Simulation summary

Bi₂CN₂O₂ (P6₃/mmc, No. 194) | hybrid DFT (HSE06) (remark: doubtful) | effective mass of electrons 0.73 m0
NaGaP (C2/m, No. 12) | DFT (r2SCAN) | effective mass of electrons 0.20 m0
NaAlSe₂ (I4̄2d, No. 122), +1.6% uniaxial deformation along [110], cell otherwise fixed | DFT (r2SCAN) | effective mass of electrons 0.24 m0
pyrite-type GeN2 (Pa-3) | mBJ | effective mass of electrons 0.59 m0
LuBiC₃N₆ (R3, No. 146), ε_biax = +1% in the (0001) plane | hybrid DFT (HSE06) | effective mass of electrons 1.21 m0
2H-MoTe₂, ε_biax = +1.5% in the (112̄0) plane | SCAN (remark: doubtful) | effective mass of electrons 0.54 m0
SrPdBi₂O₆ (R3, No. 146) | hybrid DFT (HSE06) | effective mass of electrons 1.06 m0
CO₂ phase III | PBEsol+D3(BJ) | effective mass of electrons 0.74 m0
minium (Pb₃O₄), ε_biax = +2% in the (100) plane | DFT (PBEsol) | effective mass of electrons 0.37 m0
In₄Al₃P₄As₃ (R3m, No. 160) | DFT (r2SCAN) | effective mass of electrons 0.11 m0
Pb2HgSnS4 (R-3m) | DFT (PBEsol) (remark: doubtful: the gap is so narrow that the bands may be inverted) | effective mass of electrons 0.15 m0
C₁₈H₁₀I₂O₂S₂ (P2₁/c, No. 14) | r2SCAN+D3(BJ) | effective mass of electrons 1.49 m0
Mg₄SnSe₅ (R3̄m, No. 166), [0001], [112̄0] shear strain component = +3.38% | DFT (PBEsol) (remark: doubtful) | effective mass of electrons 0.27 m0
CaAt₂ (P3̄m1, No. 164), ε_biax = +2% in the (0001) plane | HSE06+D3 | effective mass of electrons 0.22 m0
Ta₂O₅ (C2/m, No. 12) | rev-vdW-DF2 | effective mass of electrons 0.45 m0
Cd₄SnSe₅ (I4̄, No. 82) | DFT-LDA | effective mass of electrons 1.08 m0